Simulation summary

PrFeOS2(121) surface [Pbcm, No. 57] by DFT (r2SCAN) (remark: may be polar) → surface energy per unit area 0.8 J/m²